crystal & system & theory & remark & quadrupole coupling eQVzz/h of ⁶¹Ni [MHz] & field-gradient asymmetry η \\
\hline
m-hafnia & nickel replacing hafnium ($\mathrm{Ni_{Hf}}$), charge 0, spin 1, about C1 symmetry, nucleus: Ni with 6 O at 1.86 to 2.18 Å, part of the defect and with the most spin & HSE & not checked against measurements; the ground state is unsure & -32.5 & 0.24 \\